crystal, space group, theory, result
CsZr2As3, P-3m1, r²SCAN, modulus of rigidity (G) 36 GPa; elastic modulus 89 GPa
TaIrSi, Pnma, r²SCAN, crystallographic density D_x 15.14 g/cm^3; energy above the lowest-energy combination of other phases -172 meV atom⁻¹; E_coh 7.46 eV/atom; electronic DOS g(E_F) 0.17 per eV per atom
Mg2Al2Te2S3, P-3m1, r2SCAN+rVV10, heat of formation -1.16 eV/atom
CoSc2O4, Fd-3m, r2SCAN+U, modulus of rigidity (G) 75 GPa; elastic modulus 196 GPa
YMg5SiH, P4/nmm, r²SCAN, crystallographic density D_x 2.57 g/cm^3; E_coh 2.70 eV/atom; electronic DOS g(E_F) 0.275 per eV per atom
ZrMoN2, Pnma, r²SCAN, B_0 300 GPa
CuAs, P6_3/mmc, r²SCAN, crystallographic density D_x 7.28 g/cm^3; energy above the lowest-energy combination of other phases 62 meV atom⁻¹; E_coh 3.33 eV/atom; electronic DOS g(E_F) 0.42 per eV per atom
LuNiB4, I4/mmm, r²SCAN, modulus of rigidity (G) 138 GPa; elastic modulus 337 GPa